1. rutile-type ZrO2 (space group P42/mnm): LDA (remark: doubtful: it includes the strain energy of another functional's geometry) energy difference ΔE with respect to the P3121 phase -409.3 meV atom⁻¹